Calculated properties

* Mn3Pt5 in Cmmm: r²SCAN mean Mn Bader volume 10.0 Å^3, mean Pt Bader volume 17.7 Å^3
* Rb$_2$AgAmBr$_6$ in No. 12: r2SCAN+rVV10 net magnetization 0.6 μ_B/atom
* CuFeTeO$_6$ in No. 102: r2SCAN+U local magnetic moment on Cu -0.99 μ_B, local magnetic moment on Fe 3.94 μ_B
* Mn$_3$Ni$_2$ in No. 123: r²SCAN free-carrier plasma energy without interband screening 4.49 eV, lowest unscreened intraband plasma energy over electric-field directions 3.95 eV, lowest plasmon energy 14.52 eV, Q$_{LSP}$ (−ε′/ε″) at 633 nm 0.16, total solar absorptance of an opaque surface 42 %, daylight transmission at 10 nm thickness 34 %